Calculated properties

Crystal, Space group, System, Functional, Result, lab value
rhombohedral ScGaZnO4, R3m, biaxially strained by +0.75% in the (0001) plane, r²SCAN, a-axis lattice constant 3.296 angstrom; c lattice constant 25.34 angstrom; density 5.100 g/cm^3; average nearest-neighbor distance 1.967 angstrom; shortest Zn nearest-neighbour distance 1.956 angstrom; longest Zn–X distance (X = first-shell neighbor) 1.994 angstrom, -
trigonal Ba3STe2, P-3m1, -, r²SCAN, a-axis lattice constant 4.829 angstrom; c lattice constant 11.90 angstrom; density 4.831 g/cm^3; average nearest-neighbor distance 3.391 angstrom, -
rhombohedral Zn3Al2S5Se, R3, biaxially strained by -1.5% in the (0001) plane, r²SCAN, a-axis lattice constant 6.537 angstrom; c lattice constant 18.52 angstrom; density 3.557 g/cm^3; average nearest-neighbor distance 2.294 angstrom; shortest S nearest-neighbour distance 2.259 angstrom; longest S–X distance (X = first-shell neighbor) 2.373 angstrom, -
orthorhombic Mn2Fe3, Fmmm, -, PBEsol, a-axis lattice constant 2.768 angstrom; b-axis lattice constant 3.920 angstrom; c lattice constant 19.77 angstrom; density 8.587 g/cm^3; average nearest-neighbor distance 2.385 angstrom; shortest Mn nearest-neighbour distance 2.364 angstrom, -
monoclinic LaLuY2O6, Pm, "ε_[100] = +1%, uniaxial", r²SCAN, a-axis lattice constant 5.927 angstrom; b-axis lattice constant 3.663 angstrom; c lattice constant 6.503 angstrom; density 6.912 g/cm^3; average nearest-neighbor distance 2.260 angstrom; shortest Y nearest-neighbour distance 2.173 angstrom, -
tetragonal lithium gallate, I-42d, -, r²SCAN, a-axis lattice constant 4.450 angstrom; c lattice constant 8.656 angstrom; density 4.211 g/cm^3; average nearest-neighbor distance 1.881 angstrom, "LiGaO2 (phase not stated): density = 4187 kg/m³ (single crystal, orthorhombic 2mm)"
tetragonal ScPtPdZn, I-4m2, -, r²SCAN, a-axis lattice constant 4.125 angstrom; c lattice constant 7.344 angstrom; density 10.95 g/cm^3; average nearest-neighbor distance 2.761 angstrom, -
Ta3NbV2C6, P4mm, -, r²SCAN, a-axis lattice constant 3.105 angstrom; c lattice constant 13.10 angstrom; density 10.64 g/cm^3; average nearest-neighbor distance 2.114 angstrom, -
rhombohedral Pb3Zn2Se5, R3m, biaxially strained by +1% in the (0001) plane, r²SCAN+rVV10, a-axis lattice constant 4.186 angstrom; c lattice constant 54.12 angstrom; density 6.959 g/cm^3; average nearest-neighbor distance 2.632 angstrom; shortest Pb nearest-neighbour distance 2.862 angstrom; longest Pb–X distance (X = first-shell neighbor) 2.891 angstrom, -
monoclinic LuTaSe4, P2/c, "ε_[010] = -1%, uniaxial", HSE06, a-axis lattice constant 6.489 angstrom; b-axis lattice constant 6.873 angstrom; c lattice constant 6.752 angstrom; density 7.622 g/cm^3; average nearest-neighbor distance 2.561 angstrom; shortest Lu nearest-neighbour distance 2.846 angstrom, -
orthorhombic ordered LiTa0.5Nb0.5O3, Amm2, biaxially strained by +0.5% in the (001) plane, r²SCAN, a-axis lattice constant 5.674 angstrom; b-axis lattice constant 6.594 angstrom; c lattice constant 7.493 angstrom; density 4.545 g/cm^3; average nearest-neighbor distance 1.895 angstrom; shortest Ta nearest-neighbour distance 1.785 angstrom, -
tetragonal Ti3Ru2Cu, P4/mmm, -, r²SCAN, a-axis lattice constant 3.064 angstrom; c lattice constant 9.186 angstrom; density 7.882 g/cm^3; average nearest-neighbor distance 2.646 angstrom, -